Relaxed structures from a DFT study of MoBr3 adsorbed on Si-terminated Mo5Si3(110)

They can include metastable forms and reference structures, such as a clean host or a free molecule. Learned potentials proposed many of the starting structures, and made any amorphous part.

A slab (Br3Mo31Si24), relaxed in rev-vdW-DF2 with the first 21 atoms held:
58
Lattice="10.0396 0 0 -0.743 10.012 0 0 0 22.5" pbc="T T F"
Si 9.141 0.834 6
Si 7.344 2.503 6
Si 5.547 4.172 6
Si 3.75 5.84 6
Si 1.953 7.509 6
Si 0.156 9.178 6
Mo 6.842 0.161 7.01
Mo 1.4 1.508 7.01
Mo 3.248 3.498 7.01
Mo 7.846 4.845 7.01
Mo -0.346 6.835 7.01
Mo 4.251 8.183 7.01
Si 4.121 0.834 7.129
Si 0.527 4.172 7.129
Si 6.973 7.509 7.129
Mo 8.93 2.409 8.058
Mo 5.758 2.597 8.058
Mo 5.335 5.746 8.058
Mo 2.164 5.935 8.058
Mo 1.741 9.083 8.058
Mo 8.61 9.272 8.058
Si 0.766 0.829 9.384
Si 7.448 0.839 9.413
Mo 3.219 1.66 9.427
Mo 1.41 3.34 9.437
Si 3.88 4.152 9.413
Si 7.221 4.173 9.373
Mo -0.359 4.991 9.41
Mo 7.855 6.686 9.41
Si 0.275 7.505 9.371
Si 3.621 7.5 9.384
Mo 6.077 8.328 9.437
Mo 4.268 10.008 9.427
Mo 5.781 2.622 10.734
Mo 2.175 5.887 10.732
Mo 1.719 9.06 10.747
Mo 8.561 9.279 10.731
Mo 8.965 2.389 10.761
Mo 5.313 5.78 10.761
Si 4.085 0.796 11.688
Mo 7.857 4.857 11.715
Mo -0.346 6.836 11.714
Mo 1.377 1.505 11.817
Si 0.478 4.218 11.786
Si 7.022 7.464 11.786
Mo 4.25 8.16 11.817
Mo 6.795 0.13 11.895
Mo 3.221 3.449 11.895
Si 9.129 0.799 12.816
Si 7.419 2.587 12.838
Si 5.625 4.254 12.838
Si 3.716 5.827 12.816
Si 1.918 7.469 12.772
Si 0.117 9.14 12.772
Mo 5.17 1.966 13.543
Br 2.4 2.378 14.133
Br 5.044 9.246 14.133
Br 5.522 2.345 15.989

A slab (Br3Mo31Si24), relaxed in rev-vdW-DF2 with the first 21 atoms held:
58
Lattice="10.0396 0 0 -0.743 10.012 0 0 0 22.5" pbc="T T F"
Si 9.141 0.834 6
Si 7.344 2.503 6
Si 5.547 4.172 6
Si 3.75 5.84 6
Si 1.953 7.509 6
Si 0.156 9.178 6
Mo 6.842 0.161 7.01
Mo 1.4 1.508 7.01
Mo 3.248 3.498 7.01
Mo 7.846 4.845 7.01
Mo -0.346 6.835 7.01
Mo 4.251 8.183 7.01
Si 4.121 0.834 7.129
Si 0.527 4.172 7.129
Si 6.973 7.509 7.129
Mo 8.93 2.409 8.058
Mo 5.758 2.597 8.058
Mo 5.335 5.746 8.058
Mo 2.164 5.935 8.058
Mo 1.741 9.083 8.058
Mo 8.61 9.272 8.058
Mo 5.007 0.015 9.411
Si 7.467 0.832 9.373
Si 0.768 0.853 9.412
Mo 3.238 1.666 9.437
Mo 1.429 3.346 9.427
Si 3.882 4.177 9.384
Si 7.24 4.167 9.413
Mo -0.363 5.01 9.427
Mo 7.867 6.69 9.437
Si 0.284 7.518 9.384
Si 3.63 7.514 9.371
Mo 6.089 8.331 9.41
Mo 8.907 2.382 10.734
Mo 5.383 5.738 10.731
Mo 2.187 5.958 10.746
Mo 1.73 9.131 10.732
Mo 5.723 2.617 10.761
Mo 8.632 9.237 10.761
Mo 6.831 0.148 11.715
Si 0.563 4.21 11.688
Mo 4.251 8.181 11.715
Si 4.171 0.787 11.786
Mo 3.271 3.501 11.818
Mo -0.345 6.858 11.816
Si 6.922 7.553 11.786
Mo 1.428 1.557 11.894
Mo 7.893 4.873 11.896
Si 9.063 0.751 12.839
Si 7.268 2.416 12.838
Si 5.559 4.205 12.816
Si 3.787 5.877 12.772
Si 1.987 7.55 12.771
Si 0.189 9.191 12.817
Mo 9.516 3.04 13.542
Br 2.248 2.626 14.133
Br 8.901 5.774 14.133
Br 9.159 2.665 15.989
